First-principles data

Calculations on an isolated pair of neutral Be and Rh atoms (lowest electronic state found, positive if the Rh end is positive) with scalar-relativistic r²SCAN yield a dipole moment (1.5 Å apart) of 1.14 D and a dipole moment (1.6 Å apart) of 1.11 D.
Calculations on the aqueous oxidation of the Ge-H bond of GeH(GeH3)F-H (a cluster model of germanium) by H2O2 (3 further explicit waters, etchant at 1 mol/L, multistep oxidation) with ωB97M-V/SMD//B3LYP-D4 (remark: this method missed its lab check; the change with temperature is unreliable; probably too high, as this functional overestimates saddles with a long O-O bond; ωB97M-V's barriers for Ge and SiGe are far above those from measured etch rates) yield a Gibbs energy barrier at 80 °C (largest rise from the reactants or any minimum reached first) of 154.1 kJ/mol and a log10 of the Eyring rate per bond in s⁻¹ (80 °C, 1 mol/L of etchant) of -9.9.
Calculations on the ligand exchange [V(H$_2$O)$_6$]³⁺ + F⁻ → [VF(H$_2$O)$_5$]²⁺ + H$_2$O in water with ωB97M-V/SMD//B3LYP-D4 with 12 explicit outer waters (remark: this method missed its lab check; the method's mean absolute error on like measurements is 1.8 log units) yield a log10 of the binding constant at 25 °C of 4.2 and a standard Gibbs energy of reaction at 25 °C of -24.1 kJ/mol.
With ωB97M-V//r²SCAN+rVV10, we obtain for the etch step (*Si)SiH3 + H2O(g) → *SiH + SiH3(OH)(g) (H2O breaking the last Si-Si back bond) on Si(111), with one H on each top Si atom (1.15 nm² cell) (remark: not checked against measurements) an adsorption energy before reaction (negative if bound) of -0.13 eV, a reaction energy (from the separated reactants to the separated products) of -0.51 eV, a reaction energy (from the separated reactants to the adsorbed products, before desorption) of -0.74 eV and a desorption energy of the gaseous product of 0.23 eV.
Calculations on tetragonal P42/nmc Hf$_{0.5}$Zr$_{0.5}$O$_2$ with Si substituting 6.25% of the cations (Hf$_{15}$Zr$_{15}$Si$_2$O$_{64}$ SQS supercell, one configuration, matched to the polar phase's (111) plane at -1% biaxial strain, own lowest-energy orientation) with HSE06 on r²SCAN+rVV10 geometries (remark: not checked against measurements; the tetragonal cell is distorted, and is tetragonal only on average) yield a theoretical band gap (counting any defect levels) of 5.88 eV.
Calculations on WSi2 (I4/mmm) (C11b structure, in shear on (001) along [110], other stresses relaxed) with r2SCAN meta-GGA yield a distance between the Si-Si neighbours that the load stretches most (at 0% shear strain) of 2.628 Å, a distance between the Si-Si neighbours that the load stretches most (at 1.4% shear strain) of 2.648 Å, a distance between the Si-Si neighbours that the load stretches most (at 3.5% shear strain) of 2.679 Å, a distance between the Si-Si neighbours that the load stretches most (at 7% shear strain) of 2.733 Å, a distance between the Si-Si neighbours that the load stretches most (at 10.5% shear strain) of 2.788 Å and a distance between the Si-Si neighbours that the load stretches most (at 14% shear strain) of 2.843 Å.
With DD-RSH-CAM, we obtain for O-site B in HfO$_2$ (Pca2$_1$, orthorhombic) (Wyckoff 4a site, coordinated by 3 Hf and 1 O, mean neighbour distance 2.21 Å) a highest stable charge of 5 e and a lowest stable charge of -3 e.
With ωB97M-V/C-PCM//B3LYP-D4, we obtain for the aqueous cleavage of the Si-O bond of Si(OH)3-OC2H5 (a cluster model of deposited SiO2) by acid hydrolysis with H3O⁺ (3 further explicit waters, etchant at 1 mol/L, associative path) (remark: this method missed its lab check; probably too high, as the hydronium must stay beside the bond) a Gibbs energy barrier at 25 °C (largest rise from the reactants or any minimum reached first) of 66.9 kJ/mol and a log10 of the Eyring rate per bond in s⁻¹ (25 °C, 1 mol/L of etchant) of 1.1.
Calculations on the aqueous cleavage of the Si-Ge bond of SiH(GeH3)2-GeH3 (a cluster model of SiGe) by F⁻ (3 further explicit waters, etchant at 1 mol/L, associative path) with PBE0-D3(BJ)/SMD//B3LYP-D4 (remark: this method missed its lab check) yield a Gibbs energy of the reactant complex relative to the separated reactants (25 °C) of 37.3 kJ/mol, a Gibbs energy of the first transition state relative to the separated reactants (Si-F forms, 25 °C) of 76.5 kJ/mol, a Gibbs energy of the first intermediate relative to the separated reactants (adduct, 25 °C) of 60.2 kJ/mol, a Gibbs energy of the second intermediate relative to the separated reactants (with the bond broken and a new group on the center, 25 °C) of 85.0 kJ/mol, a Gibbs energy of the third transition state relative to the separated reactants (Si-O forms and H transfer, 25 °C) of 103.9 kJ/mol and a Gibbs energy of the product complex relative to the separated reactants (25 °C) of 20.3 kJ/mol.
Calculations on the antiphase boundary on (0 1 1) with displacement vector 1/2[1 0 0] in fluorite AuAl2 with PBEsol + Landauer transport (remark: the same calculation in r2SCAN missed its lab check on pure metals' clean boundaries) yield a specific resistance of 0.586 fΩ m², a mean electron reflection probability of 29.7 % and a Landauer conductance per area of 0.5079 ×10¹⁵ S/m².
With PBEsol on r²SCAN+rVV10 geometries, we obtain for a shorted capacitor of polar (Pca21) Hf0.5Zr0.5O2 (001) between W(110) electrodes (8 cation planes thick, ordered alloy, bcc W strained to fit the film, abrupt single-domain model, polarization counted from cubic fluorite, with Y in place of all the outermost cations and 1/2 O removed for each outermost cation at its top interface, polarized toward the top interface) (remark: the same calculation in HSE06 missed its lab check) an electron barrier (interface that the polarization points away from) of 1.19 eV, an electron barrier (interface that the polarization points toward) of 0.85 eV, a hole barrier (interface that the polarization points away from) of 2.83 eV and a hole barrier (interface that the polarization points toward) of 3.17 eV.
With scalar-relativistic r²SCAN, we obtain for the K–Ga pair (neutral atoms, isolated) (lowest-lying state found, taken as positive with the positive pole at Ga) a dipole moment (1.8 Å apart) of -6.88 D, a dipole moment (2 Å apart) of -6.90 D, a dipole moment (2.2 Å apart) of -7.06 D, a dipole moment (2.4 Å apart) of -7.39 D, a dipole moment (2.6 Å apart) of -7.87 D and a dipole moment (2.8 Å apart) of -5.60 D.
With a collision-limit estimate on r²SCAN-D4//PBE0-D3(BJ), we obtain for the gas-phase reaction Ni(C2H4)(CO)3 → Ni(CO)3 + C2H4 (remark: not checked against measurements) a log10 of an upper bound on the high-pressure rate constant in s⁻¹ (200 °C) of 8.0, a log10 of an upper bound on the high-pressure rate constant in s⁻¹ (300 °C) of 9.7 and a log10 of an upper bound on the high-pressure rate constant in s⁻¹ (400 °C) of 10.8.
With rev-vdW-DF2//r²SCAN+rVV10, we obtain for the reaction MoCl5 → MoCl4* + Cl* at a full inhibitor layer of methanesulfonic acid (bound by MeSO3H + OH* → CH3SO3* + H2O; 3.6 per nm²) on amorphous Al2O3 with 7.2 OH per nm² (1.11 nm² cell) (remark: not checked against measurements; a surface atom is drawn up, over an unknown barrier; one patch of a glass that a learned potential made; the slab has a lower form) a reaction energy (from the separated reactants to the adsorbed products) of 0.04 eV.
Calculations on a Si dangling bond (backed by one Ge, one O and one Si) with As in place of the Si near the interface of HfO2/SiO2 on Si0.75Ge0.25(001) strained to Si (0.6 Å from interface 1 into the Si$_{0.75}$Ge$_{0.25}$, whose upper (001) face abuts SiO$_2$) with HSE06 hybrid DFT (remark: one site in one model; this method missed its lab check) yield an isotropic As-75 hyperfine coupling of the atom with the most spin (charge state -1) of 15.0 MHz.
With ωB97X-D3(BJ), we obtain for gaseous c-C5H10 (name: cyclopentane) a Hirshfeld charge on each CH2 group of 0.00 e.